Computed values

## Sc7Ni2Te2 [Imm2]
r²SCAN+rVV10 results
ΔE$_{f}$: -0.72 eV per atom

## VNiSi [P6$_{3}$/mmc]
PBEsol results
ΔE$_{f}$: -0.56 eV per atom

## TaVGe [P$\bar{6}$2m]
HSE06 results
theoretical band gap E$_{g}$: 0.00 eV

## SnB$_{2}$VO$_{6}$ [R$\bar{3}$]
SevenNet-l3i5 (machine-learned potential) results
cell volume per atom: 11.1 Å3/atom

## Co [R-3m]
PBEsol results
net magnetization: 1.59 μ_B/atom
observed: Co (hcp, P63/mmc): saturation moment per atom = 1.7 μB

## Fe$_{7}$Pt$_{2}$Pd$_{5}$ [P4/mmm]
PBEsol results
cell volume per atom: 13.3 Å3/atom

## Ga$_{2}$Al$_{5}$P$_{4}$As$_{3}$ [R3m]
PET-MAD-S 1.6 (machine-learned potential) results
cell volume per atom: 21.5 Å3/atom

## Hf$_{3}$Ta$_{2}$RuN$_{6}$ [P3m1]
PBEsol+DMFT results
maximum long-time d-shell magnetic moment in the paramagnetic phase: 0.078 μ_B
largest instantaneous d-shell magnetic moment: 1.503 μ_B
mass enhancement factor: 1.041